DFT results

According to r2SCAN on HSE06 geometries, a Ca substitutional on Si in 4H-silicon carbide (4H polytype, charge 0, spin 1, on the quasi-cubic site of Si, about Cs symmetry, nucleus: Ca with 5 C at 2.23 to 2.89 Å, part of the defect, 2.24 Å from the atom with the most spin) (remark: rough, as it's sensitive to the k-mesh; the isotropic part lacks core polarization) has an isotropic ⁴³Ca hyperfine coupling a of -11.1 MHz and an axial ⁴³Ca hyperfine coupling b (A∥ = a + 2b) of 4.12 MHz.